Ti6Cu4InPb5 in Amm2 / DFT-r2SCAN / density: 9.484 g/cm³ / mean distance to the nearest neighbour: 2.733 Å / lattice constant a: 6.250 Å / lattice constant b: 12.88 Å / lattice constant c: 7.363 Å / mean distance from In to its 12 nearest neighbours: 3.019 Å
CuIrCl6 in No. 12, neutral V(Ir), pure-element reservoirs, 32-atom supercell / r2SCAN+D3(BJ) / formation energy: 4.63 eV
Ti2Ta2Nb2C3 in C2/m / PET-MAD-S 1.6 (machine-learned potential) (remark: doubtful: it relaxed to a cell whose proportions differ from the given one's by over 8%) / bulk modulus: 200 GPa
ZnGa2Se4 in P-42m, Bi substituting for Se, 1 in 16 / DFT-HSE06 / lattice constant a: 5.510 Å / lattice constant c: 5.741 Å / mean distance from the doped site to its 3 nearest neighbours: 2.699 Å / change in volume per atom: 2.588 %
La2FeAlO6 (100) surface in No. 87, 5.4 Å thick film / WC (remark: not the ground state) / ionization energy: 4.29 eV
Pt3Au2 in P-3m1 / DFT-PBEsol / density of states within about 0.4 eV of the Fermi level: 0.961 states/eV per atom
SnGe10Si in No. 8, neutral V(Ge) (site 4 of 10), pure-element reservoirs, 36-atom supercell / DFT-HSE06 (remark: doubtful: it includes the strain energy of another functional's geometry) / formation energy: 2.97 eV
Ba2AuSb in No. 225, neutral V(Sb), supercell of 32 atoms / DFT-HSE06 (remark: doubtful) / net spin moment of the cell: 1 μB
Be25As2Te27 in No. 44, dopants on nearby sites / DFT-PBEsol (remark: doubtful) / interaction energy of the pair (negative for attraction): -1.564 eV
Cu4Ga3AlO8 in P2/m, neutral Al-on-Ga antisite (site 2 of 3), 32-atom cell, from the pure elements / r2SCAN+D3(BJ) / formation energy: -3.03 eV
Zr2CoSi in Pmc21, neutral Si vacancy, 32-atom cell / DFT-r2SCAN / density of states within about 0.4 eV of the Fermi level: 0.867 states/eV per atom
ordered Ta1.5Nb0.5VC3 in No. 99, neutral Vac(C) (next to 1 Nb and 5 Ta), pure-element reservoirs, 48-atom supercell / r2SCAN+SOC / formation energy: 0.60 eV
CdZnSnPbAs4 in No. 82 / DFT-PBEsol / formation energy: -0.03 eV per atom
RbPbAs in No. 186 / DFT-r2SCAN / calculated widest gap near the Fermi level: 0.564 eV / calculated gap between filled and empty levels: 0.564 eV
HfSeTe in No. 12, 2D form, 1-layer / rVV10 / cleavage energy: 0.39 J/m²
Sc2Rh4Cu2B in No. 139, C(B), 1 out of 4 / DFT-PBEsol / substitution energy: 1.05 eV